Crystal	Symmetry	Theory	Result
cubic Rh2 Si1	Fm-3m, no. 225	r2SCAN	imaginary dielectric function ε_2 (interband only) at 0.5 eV 33; imaginary dielectric function ε_2 (interband only) at 0.75 eV 20; imaginary dielectric function ε_2 (interband only) at 1 eV 16; imaginary dielectric function ε_2 (interband only) at 1.25 eV 14; imaginary dielectric function ε_2 (interband only) at 1.5 eV 11; imaginary dielectric function ε_2 (interband only) at 2 eV 10
monoclinic Br8 Mn3 Tl2	C2/m, no. 12	r²SCAN+U+rVV10	Mn spin moment magnitude (with SOC) 4.54 μ_B
monoclinic Ca1 Ce2 Cs2 S6	C2/m, no. 12	r²SCAN+rVV10	E(VB) − E(VB−1) 0.04 eV
monoclinic Mg1 O24 P6 Zr4	Pc, no. 7	r²SCAN + SOC	spin-splitting energy ΔE (VB) 0.00 meV; conduction-band spin splitting 9 meV; linear spin-splitting coefficient of the conduction band 0.06 eV Å
tetragonal Ba2 Co1 O6 Rh1	I4/mmm, no. 139	r²SCAN+U	Re(ε) at 633 nm 2.1; imaginary part of the dielectric function at 633 nm 8.8
orthorhombic Au4 Pd1 Pt1	Amm2, no. 38	r2SCAN	Pd 4d partial density of states at the Fermi level per eV per Pd atom 0.31; Pt 5d partial density of states at the Fermi level per eV per Pt atom 0.48; Au 5d partial density of states at the Fermi level per eV per Au atom 0.096
Ta4CoNi	P4/mcc	r2SCAN	imaginary dielectric function ε_2 (interband only) at 0.5 eV 77; imaginary dielectric function ε_2 (interband only) at 0.75 eV 56; imaginary dielectric function ε_2 (interband only) at 1 eV 51; imaginary dielectric function ε_2 (interband only) at 1.25 eV 42; imaginary dielectric function ε_2 (interband only) at 1.5 eV 37; imaginary dielectric function ε_2 (interband only) at 2 eV 25
orthorhombic Ga1 La1 Pt4	Cmmm, no. 65	r2SCAN	calculated electronic band gap 0.00 eV
orthorhombic Ga2 Ge1 Rh1	Cmcm, no. 63	r2SCAN	occupation n_4s per Ge atom 1.5; mean energy of the filled germanium 4s states measured from the Fermi level -8.40 eV; occupation n_4p per Ge atom 2.3; mean energy of the filled germanium 4p states measured from the Fermi level -4.21 eV
rhombohedral Ir1 Zn16 Zr2	R3m, no. 160	r2SCAN	occupation n_4d per Zr atom 3.7; mean energy of the filled zirconium 4d states measured from the Fermi level -1.93 eV; occupation n_5d per Ir atom 8.5; mean energy of the filled iridium 5d states measured from the Fermi level -2.66 eV; occupation n_3d per Zn atom 10; mean energy of the filled zinc 3d states measured from the Fermi level -7.85 eV
C14H12CdN8S2	C2/c	r²SCAN+rVV10	V_zz at the Cd nucleus 8.37 ×10²¹ V/m²; η_Q(Cd) 0.28; V_zz at the S nucleus 21.2 ×10²¹ V/m²; η_Q(S) 0.22; absolute value of the nuclear quadrupole coupling constant of sulfur 35.5 MHz; highest ν_NQR(S) 17.9 MHz
tetragonal Ba4 N1 Sb2	I4/mmm, no. 139	r²SCAN+rVV10	reflection dip wavelength λ_dip 390 nm; reflectivity at the bottom of the spectral dip 26 %
CaC2O4	Pmna	GW (G0W0 from r²SCAN)	calculated electronic band gap 7.34 eV
InSn2Bi	I4/mmm	r²SCAN+rVV10	minimum indium–bismuth bond distance d_min 3.07 Å; NN Sn–Sn separation 3.07 Å
PrPt	Pnma	r2SCAN	resistivity × MFP, worst axis 26.0 ×10⁻¹⁶ Ω m²
tetragonal La1 Rh2 Sb1 Sn1	P4/nmm, no. 129	r2SCAN	La 5d partial density of states at the Fermi level per eV per La atom 0.62; La 4f partial density of states at the Fermi level per eV per La atom 0.068; Rh 4d partial density of states at the Fermi level per eV per Rh atom 0.54; Sn 5s partial density of states at the Fermi level per eV per Sn atom 0.022; Sn 5p partial density of states at the Fermi level per eV per Sn atom 0.32; Sb 5s partial density of states at the Fermi level per eV per Sb atom 0.020